First-principles data

Crystal	Symmetry	Functional	Volume [Å³ per atom]
ordered MoS1.75Te0.25	R3m	PET-OMat-S (machine-learned potential)	19.6